Simulation summary

| formula | symmetry | method | result |
|---|---|---|---|
| LiMnHfS4 | Imma, orthorhombic | DFT-r2SCAN | cohesion energy calculated with SO coupling 4.65 eV atom⁻¹ |
| Y6CuAu5 | Cmmm, orthorhombic | DFT-r2SCAN | CIE L* 68; a* coordinate in CIELAB color space 8; CIE 1976 b* coordinate 8; CIELAB chroma C* 12 |
| Sr2NiH5 | I4mm | r²SCAN shifted to the HSE06 gap | refractive index in the long-wavelength limit 2.58; ε_inf 6.65; n(589 nm) 2.16; double refraction at long wavelengths 0.209; Δn at 589 nm 1.386; threshold energy for direct absorption of 1 per micrometer 0.96 eV |
| Hf3Pd7 | C2/m, monoclinic | DFT-r2SCAN | N(E_F) 0.49 per eV per atom |
| AgBiGe2S6 | C2/c | DFT-r2SCAN | compression modulus 46 GPa |
| V2Mn3Ru3 | R3m, rhombohedral | DFT-r2SCAN | ⟨q_Bader⟩(V) 1.04 e; ⟨q_Bader⟩(Mn) 0.37 e; ⟨q_Bader⟩(Ru) -1.07 e |
| SrCe2PN5 | I4/mcm, tetragonal | DFT-r2SCAN | ΔE_hull 0.0 meV per atom; cohesion energy 5.53 eV atom⁻¹; density 6.47 g/cm3 |
| C10H12AgF4N2NbO3 | Cmme | r²SCAN+rVV10 | theoretical E_g (direct) 2.22 eV |
| Hg2SnF8 | C2/m, monoclinic | DFT-r2SCAN | CBM effective mass 0.43 m₀ |
| NiCuAuZn | F-43m, cubic | DFT-r2SCAN | 3d-projected electron count per Ni site in the occupied bands 9.0; centroid of the occupied Ni 3d PDOS (E_F = 0) -1.31 eV; 3d-projected electron count per Cu site in the occupied bands 9.8; centroid of the occupied Cu 3d PDOS (E_F = 0) -2.93 eV; 5d-projected electron count per Au site in the occupied bands 9.7; centroid of the occupied Au 5d PDOS (E_F = 0) -5.16 eV |
| Sr2Pd5Cu2Sb | P4/mbm, tetragonal | DFT-r2SCAN | 5p-projected electron count per Sb site in the occupied bands 3.7; centroid of the occupied Sb 5p PDOS (E_F = 0) -3.26 eV |
| TiCuSb | I4/mmm, tetragonal | DFT-r2SCAN | E_form -0.3 eV atom⁻¹ |
| RbYSnTe3 | P21/m | r²SCAN+rVV10 | E_form -1.2 eV atom⁻¹ |
| Ti4CAs2 | Pbam, orthorhombic | DFT-r2SCAN | magnetization M 0.1 Bohr magnetons per atom |
| Mg2InAl | R-3m, rhombohedral | DFT-r2SCAN | magnitude of e²qQ/h at the In site 213 MHz; highest zero-field quadrupole resonance frequency of the In nuclei 35.5 MHz; principal component of the electric field gradient at the aluminum site -2.34 ×10²¹ V/m²; quadrupole asymmetry parameter for aluminum 0.00; magnitude of e²qQ/h at the Al site 8.29 MHz; highest zero-field quadrupole resonance frequency of the Al nuclei 2.49 MHz |
| CdSbAsO6 | P-31c | DFT-r2SCAN | minimum As–O interatomic distance 1.84 Å; minimum Sb–O interatomic distance 1.99 Å; minimum Cd–O interatomic distance 2.33 Å |
| NiZnGe | P4/nmm | DFT-r2SCAN | CIE L* 74; a* coordinate in CIELAB color space -4; CIE 1976 b* coordinate 5; CIELAB chroma C* 6 |
| LaPtCu | P6_3/mmc, hexagonal | DFT-r2SCAN | compression modulus 96 GPa |
| HfTi5C4 | C2/m, monoclinic | DFT-r2SCAN | minimum Ti–C interatomic distance 2.10 Å; minimum Hf–C interatomic distance 2.26 Å |
| C12H16CdN2O8 | C2/m | r²SCAN+rVV10 | ⟨q_Bader⟩(N) -1.34 e; ⟨q_Bader⟩(H) 0.37 e; ⟨q_Bader⟩(Cd) 1.36 e; ⟨q_Bader⟩(C) 0.46 e; ⟨q_Bader⟩(O) -1.27 e |
| Y2Pd3AlGe4 | P-4m2, tetragonal | DFT-r2SCAN | unscreened plasma energy of the conduction electrons 4.02 eV; minimum Drude plasma frequency over polarization directions 2.13 eV; position of the lowest plasmon resonance 15.48 eV; absorptance averaged over the solar spectrum in the opaque limit 45 %; VLT (10 nm film) 27 %; width of the hyperbolic region 0.00 eV |
| Rb2S2 | Immm, orthorhombic | DFT-HSE06 | theoretical band-gap energy 2.8 eV |
| CaMnRhAs2 | I-4m2, tetragonal | DFT-r2SCAN | ⟨q_Bader⟩(Ca) 1.44 e; ⟨q_Bader⟩(Mn) 0.81 e; ⟨q_Bader⟩(Rh) -0.54 e; ⟨q_Bader⟩(As) -0.85 e |
| Cs2PaNpS4 | P2/m, monoclinic | r²SCAN+rVV10 | N_6d(E_F) of Pa in states/(eV·Pa atom) 0.38; N_5f(E_F) of Pa in states/(eV·Pa atom) 1.38; N_6d(E_F) of Np in states/(eV·Np atom) 0.53; N_5f(E_F) of Np in states/(eV·Np atom) 0.27; N_3p(E_F) of S in states/(eV·S atom) 0.034 |